DFT results

## Mg6S5Te (space group Cm)
LDA results
remark: doubtful: it includes the strain energy of another functional's geometry
excess enthalpy over a mechanical mixture of F-43m MgTe and F-43m MgS: 21.65 meV per atom

## ordered MgTe0.5S0.5 (space group P-4m2)
AM05 results
excess enthalpy over a mechanical mixture of F-43m MgTe and F-43m MgS: 48.71 meV per atom